formula; space group; functional; fully spin-polarised energy range at the top of the valence band [eV]; energy separation between the spin-up and spin-down conduction band minima [eV]
EuNpO3; Pnma; r²SCAN+U; 3.54; 0.94